At the GGA-PBE level, the (100) facet of SnSi (space group Pmma) (6.4 Å film, hydrogen-capped) shows an ionisation energy of 3.87 eV. At the PW91 level, Cu substituting for Ni (site 1 of 4) in Fe2PtNi9 (space group P4/mmm) (11.1% Cu) shows an electronic DOS in a window of about ±0.4 eV centered on the Fermi energy of 1.038 states/eV per atom, a spin polarisation in the vicinity of the Fermi level of -49.51 %, a net spin magnetization integrated over the cell of 10.3 Bohr magnetons and a largest local magnetic moment (spin contribution) of 2.814 Bohr magnetons. According to EAM (force field), Fe3Cu3Al2 (space group R-3m) has a C44 of 43.11 GPa. According to GGA-PBEsol, the (11-20) facet of EuGaAl2As (space group P3m1) (4.2 Å film) has a net magnetization of 1.40 μB per atom.